- gallium(III) phosphide, O–Mg complex (O(P)–Mg(Ga)), charge -2, atom: P with 3 Ga at 2.32 to 2.34 Å and 1 Mg at 2.58 Å, 2.6 Å from the defect: r2SCAN meta-GGA P Bader charge q (ground state) -0.99 e, change in P Bader charge relative to the perfect crystal -0.19 e